AlAu (P-6m2, no. 187)
functional: PET-OMAD-S (machine-learned potential)
remark: without LO-TO splitting
top optical phonon: 245 cm-1

AuAlS2 (P2/c), +0.75% uniaxial strain along [001]
functional: PET-OMat-S+D3(BJ) (machine-learned potential)
remark: without LO-TO splitting
top optical phonon: 440 cm-1

AgCl3Mg (P-31m, no. 162)
functional: PBEsol
remark: without LO-TO splitting
top optical phonon: 301 cm-1

CdMg3STe3 (R3m, no. 160), at the lattice parameters of Mg3ZnSTe3
functional: PBEsol
remark: without LO-TO splitting
top optical phonon: 331 cm-1